Simulation summary

Ti5ZnGa2 (space group I4/mmm) by DFT (LDA) (remark: doubtful: it includes the strain energy of another functional's geometry) -> E_form -0.3 eV/atom
TlSe-type InGaSe2 (space group I4/mcm) by PET-MAD-S 1.6 (machine-learned potential) -> E_form -0.6 eV/atom
NbRbI2Cl4 (space group P-1, No. 2) by DFT (r2SCAN) -> E_form -1.5 eV/atom
La2RbCsO4 (space group P-6m2, No. 187) by DFT (r2SCAN) -> E_form -2.8 eV/atom
BiFe2Sb3F16 (space group Cm, No. 8) by DFT (PBEsol) -> E_form -2.2 eV/atom
AgMgCl3 (space group P21/m, No. 11) by BEEF-vdW (remark: doubtful: it includes the strain energy of another functional's geometry) -> E_form -1.4 eV/atom
Co4Ge6SnSi (space group Cm) by PET-OMat-S (machine-learned potential) -> E_form -0.1 eV/atom
AgInSn3 (space group C2/m) by DFT (r2SCAN) -> E_form 0.1 eV/atom